1. Co2FePb (Fm-3m), (111) surface: r²SCAN surface energy 0.7 J/m²
2. V2O5 (C2/m): r2SCAN+rVV10 density 3.50 g/cm³, energy above competing phases 15 meV/atom, cohesive energy 5.94 eV/atom [observed: V2O5 (Pmmn): density = 3.357 g/cm³, cohesive energy = 5.6292 eV per atom (0 K)]
3. Ca7MgGe16O40 (P1): HSE computed band gap with spin-orbit coupling 4.60 eV, density 4.85 g/cm³, energy above competing phases 17 meV/atom
4. Cu4MnSe4 (I-42m): r2SCAN+rVV10 largest atomic moment 3.74 μB, magnetisation 0.22 T, size of the spin polarisation at Fermi level 49 %, lead of parallel spins over the best other order 24 meV per magnetic atom
5. NaAlMo2O8 (C2/c): r2SCAN+rVV10 density 3.77 g/cm³, energy above competing phases 0 meV/atom, cohesive energy 5.71 eV/atom [observed: density = 3.638 g/cm³ (monoclinic, theoretical density from crystal structure)]
6. Mo2Ga2C (P63/mmc), (0001)-oriented surface, sites: 1: RPA, on RPBE's structures adsorption energy of H in the RPA -0.49 eV, adsorption energy of N in the RPA -0.60 eV, adsorption energy of H less that of N in the RPA 0.11 eV
7. ScPdZn2 (Fm-3m): r²SCAN density 7.58 g/cm³, cohesive energy 3.33 eV/atom, states at Fermi level 0.372 per eV per atom
8. SrErF5 (P21/c): r2SCAN+rVV10 bulk modulus 85 GPa